First-principles data

| formula | space group | method | result |
|---|---|---|---|
| Hf5NbRh4 | P4/mmm | r2SCAN meta-GGA | absorption of a small sphere in water (400 to 700 nm) 19 μm²/μm³; absorption of a small sphere in water (700 to 1350 nm) 4.7 μm²/μm³ |
| RbKCrO3 | P-1 | r2SCAN+U | volume 16.2 Å³ per atom |
| Fr₂Li₃At₅ | C2/m | r2SCAN+rVV10 | formation energy -1.30 eV per atom |
| Sr3Ag4Al2 | C2/m | r2SCAN meta-GGA | shear modulus 16.4 GPa; Young's modulus 43.4 GPa; Poisson ratio 0.32; density 5.30 g/cm³; hydrostatic bulk modulus 40.5 GPa; universal anisotropy index 0.89 |
| Fr2BeH4 | Pnma | r2SCAN meta-GGA | distance to the next valence band 0.00 eV |
| BaPbMgBr6 | P-31c | r2SCAN+rVV10 | quadrupole coupling size (Br) 96.0 MHz; highest NQR line (Br) 48.1 MHz |
| Fe₃Ir₂Pd | P4/mmm | r2SCAN meta-GGA | magnetic moment 0.00 μB per atom |
| Sr₂EuPtO₆ | P2₁/c | r2SCAN meta-GGA | mean Bader charge (Sr) 1.62 e; mean Bader charge (Eu) 2.02 e; mean Bader charge (Pt) 1.80 e; mean Bader charge (O) -1.18 e |
| Na₂TlRhCl₆ | R3 | r2SCAN+rVV10 | calculated least direct gap with spin-orbit coupling 1.99 eV |
| AgCuAs2O6 | C2/c | r2SCAN meta-GGA | mean Bader charge (Ag) 0.76 e; mean Bader charge (Cu) 0.81 e; mean Bader charge (As) 2.75 e; mean Bader charge (O) -1.18 e |
| CsHg2F5 | Immm | r2SCAN meta-GGA | electron effective mass 0.44 electron masses |
| CrPtB | Cmcm | r2SCAN meta-GGA | states at the Fermi level per eV per atom of its element (Cr 3d) 0.65; states at the Fermi level per eV per atom of its element (Pt 5d) 0.40; states at the Fermi level per eV per atom of its element (B 2p) 0.098 |
| ScRh₂Ga₃ | Cmcm | r2SCAN meta-GGA | width of hyperbolic range 0.00 eV; mean interband ε2 from 800 to 2500 nm 35 |
| Pt2Bi | C2/m | r2SCAN meta-GGA | mean Bader charge (Pt) -0.37 e; mean Bader charge (Bi) 0.74 e |
| Fe₄Ni₁₅Ru | P4/mmm | r2SCAN meta-GGA | nearest neighbours (Fe–Ni) 2.48 Å; nearest neighbours (Ni–Ni) 2.48 Å; nearest neighbours (Ni–Ru) 2.50 Å |
| Ca₆Ga₂NF | Fm3̄m | r2SCAN meta-GGA | permittivity at 633 nm (ε1) 6.9; permittivity at 633 nm (ε2) 6.6 |
| SrMg₆In₄ | P6̄m2 | r2SCAN meta-GGA | states at the Fermi level per eV per atom of its element (Sr 4d) 0.33; states at the Fermi level per eV per atom of its element (In 5s) 0.052; states at the Fermi level per eV per atom of its element (In 5p) 0.53 |
| CuP2TeO8 | P21/m | r2SCAN meta-GGA | sizes of spin moments (with spin-orbit coupling, Cu) 0.70 μB |
| K3TlCe2Se6 | C2/m | r2SCAN+rVV10 | mean Bader charge (K) 0.80 e; mean Bader charge (Tl) 0.50 e; mean Bader charge (Ce) 1.86 e; mean Bader charge (Se) -1.10 e |
| C17H13ClO2 | P21 | r2SCAN+rVV10 | distance to the next valence band 0.00 eV |
| beta-TiFeH | Pmma | r2SCAN meta-GGA | colour CIELAB (L*) 74; colour CIELAB (a*) 0.00; colour CIELAB (b*) -3; colour CIELAB (C*) 3 |
| Ba₂La₂CoW₂O₁₂ | R3̄m | r2SCAN+U | formation energy -2.91 eV per atom |
| Hg₂CdF₆ | P4₂/mnm | r2SCAN meta-GGA | field gradient Vzz (Cd) 6.17 ×10²¹ V/m²; field gradient's asymmetry (Cd) 0.05 |
| SrIrIn₃ | Imma | r2SCAN meta-GGA | colour CIELAB (L*) 75; colour CIELAB (a*) 3; colour CIELAB (b*) -1; colour CIELAB (C*) 3 |